Computed values

Compound	Case	Method	Remark	Smallest-magnitude principal value of the ²⁷Al hyperfine tensor [MHz]	Intermediate-magnitude principal value of the ²⁷Al hyperfine tensor [MHz]	Aluminum-27 A-tensor principal value with the largest magnitude [MHz]
wurtzite AlN	nearest-neighbor S<sub>N</sub>–B<sub>Al</sub> pair, charge 0, spin 1/2, about Cs symmetry, nucleus: Al with 4 N at 1.86 to 1.90 Å, 4.81 Å from the atom with the most spin, mean of 2 alike	HSE06	this charge is never the stable one; the isotropic part lacks core polarization	19.3	19.4	21.8